According to r2SCAN+rVV10, NaBrO2·3H2O in P-1 has a vib. free energy (50 K) of 176 meV/atom, a vib. free energy (100 K) of 174 meV/atom, a vib. free energy (200 K) of 165 meV/atom, a vib. free energy (298 K) of 150 meV/atom, a vib. free energy (600 K) of 76 meV/atom and a vib. free energy (1000 K) of -64 meV/atom.